Computed values

Compound	System	Theory	Result
gaseous YH	name: yttrium monohydride	ωB97X-D3(BJ)	Y Hirshfeld charge 0.26 e; H Hirshfeld charge -0.26 e
gaseous YCl3(PH3)⁺	doublet, cation of: trichloro(phosphine)yttrium	ωB97X-D3(BJ)	Y Hirshfeld charge 0.92 e; Hirshfeld (stockholder) charge of each Cl atom -0.16 e; sum of Hirshfeld atomic charges over the phosphine ligand 0.55 e; Hirshfeld spin population on the Y atom 0.02; Hirshfeld spin population per Cl atom 0.13; spin population on the PH3 fragment from Hirshfeld analysis 0.58
gaseous YOCl⁻	doublet, anion of: chlorooxoyttrium	ωB97X-D3(BJ)	Y Hirshfeld charge 0.14 e; O Hirshfeld charge -0.69 e; Cl Hirshfeld charge -0.45 e; Hirshfeld spin population on the Y atom 0.98; Hirshfeld spin population on the O atom 0.00; Hirshfeld spin population on the Cl atom 0.02
gaseous YH⁻	doublet, anion of: yttrium monohydride	ωB97X-D3(BJ)	Y Hirshfeld charge -0.68 e; H Hirshfeld charge -0.32 e; Hirshfeld spin population on the Y atom 0.99; Hirshfeld spin population on the H atom 0.00